TaMo₆ [R3̄m, rhombohedral], +1% biaxial strain in the (0001) plane; EAM (force field); E_strain: 4.151 meV per atom; ⟨σ∥⟩ (tension positive): 4.165 GPa
CsCuSe [Cmcm, orthorhombic], +2.4% uniaxial strain along [100]; DFT (LDA); E_strain: 1.325 meV per atom; axial stress under uniaxial loading (tensile positive): 0.532 GPa